rhombohedral PSe₂ [R3̄m] was studied in HSE12s, where its electronic density of states near the Fermi level (within about 0.2 eV) equals 0.404 states/eV per atom.
Within DFT-PBEsol, Sb2O3 [Pccn] (-1.5% uniaxial strain along [001]) is found to have a longest Sb–neighbour distance in the first coordination sphere of 2.068 Å and an average transverse strain of 0.287 %.
monoclinic C₄H₆O₂ [P2₁/c] (P = 6 GPa) was studied in rVV10 (remark: doubtful), where its m_e* equals 5.77 m₀.
Within DFT (LDA), trigonal NaKPH [P3m1] (-1.5% uniaxial deformation along [112̄0]) is found to have a calculated minimum direct band gap of 1.180 eV.
Cd2HfTiO6 [R3] (-1.5% uniaxial strain along [0001]) was studied in DFT-PBEsol (remark: doubtful), where its m_h* (harmonic average over directions) equals 1.359 m₀.
Within DFT (LDA), monoclinic ordered HgIn₀.₅Al₀.₅Cl₂ [Cm] is found to have a m_h* (harmonic average over directions) of 0.171 m₀.
TiSiO4 [I41/a] was studied in GW (G₀W₀@r²SCAN), where its calculated minimum direct band gap equals 4.225 eV.
tetragonal Zn₂Mn₂N [P4/mmm] was studied in DFT-PBEsol, where its lowest optical phonon frequency at Γ (imaginary shown as negative) equals -73.80 cm^-1.
MnFe2Co [I4/mmm] was studied in r²SCAN-L, where its electronic density of states near the Fermi level (within about 0.2 eV) equals 1.178 states/eV per atom, its average Fermi velocity equals 2.860 10⁵ m/s, its spin polarisation near the Fermi level equals 8.77 % and its largest local spin magnetic moment μ_spin equals 1.813 μ_B.
ZnLuAlTe4 [I-4] was studied in hybrid DFT (HSE06), where its cell volume per atom equals 35.3 Å^3/atom.
Within MACE-MPA-0 (machine-learned potential), orthorhombic Ge₂Si₂C [Imm2] (P = 12 GPa) (remark: doubtful: it relaxed to a cell whose proportions differ from the given one's by over 8%) is found to have a cell volume per atom of 15.4 Å^3/atom.
Within r²SCAN+rVV10, MnBr2 [C2/m] is found to have a net magnetization of 0.00 Bohr magnetons per atom.